Simulation summary

Formula & Space group & Case & Functional & Remark & Hf-177 isotropic HFCC [MHz] & ¹⁷⁷Hf dipolar HFC A$_{dip}$ (A∥ = A$_{iso}$ + 2A_dip) [MHz] \\
\hline
monoclinic HfO2 & P21/c & vacancy of O next to interstitial H, charge -2, spin 1/2, on the O site with 4 Hf at a mean 2.20 Å, about C1 symmetry, nucleus: Hf with 7 O at 2.05 to 2.33 Å and 1 H at 2.49 Å, 5.67 Å from the atom with the most spin & PBEsol on HSE06 geometries & hardly checked against measurements for such a metal; the orbital term is left out, and may be large; the isotropic part lacks core polarization & 11.9 & 0.18 \\